Simulation summary

* W2B in I4/mcm: r2SCAN shear modulus 168 GPa, Young's modulus 435 GPa